Simulation summary

We ran ωB97X-D3(BJ) on the gas-phase protolysis Sc(acac)3 + CH3OH → Sc(CH3O)(acac)2 + Hacac (Hacac: acetylacetone (enol), acac: acetylacetonate) and found that its Sc–O interatomic distance for the bond that reacts in the first reactant is 2.09 angstrom, its MBO(Sc–O) for the reacting bond in the first reactant is 0.92, its q(Sc) (Hirshfeld, reactant 1) is 0.54 e, its separation between the H and O atoms of the second reactant's reacting bond is 0.96 angstrom and its Mayer bond order in reactant 2 of the H–O bond involved in the reaction is 0.98.